According to PBE, SrPbTi$_2$O$_6$ in I4mm, no. 107 (-1.5% uniaxial strain along [100]) has a lattice constant c of 9.198 Å, a density of 5.977 g/cm³, a mean distance to the nearest neighbour of 1.999 Å, a shortest distance from O to its first shell of neighbours of 1.765 Å, a longest distance from O to its first shell of neighbours of 1.972 Å and a mean transverse strain of 2.278 %.
At the PBE level, Fe$_2$CoNi in P4/mmm, no. 123 (remark: doubtful) shows a lattice constant c of 5.463 Å.